DFT-r2SCAN gives Mg2Ni5B4 (C2/m) a cell volume per atom of 10 Å³ per atom. r2SCAN+rVV10 gives AsSc₂Te (No. 166) a cell volume per atom of 23 Å³ per atom. DFT-r2SCAN gives Sr2MnHfO6 (I4/m) a cell volume per atom of 12 Å³ per atom. DFT-r2SCAN predicts that Sc2Co3Si5 (Ibam) has a cell volume per atom of 14 Å³ per atom.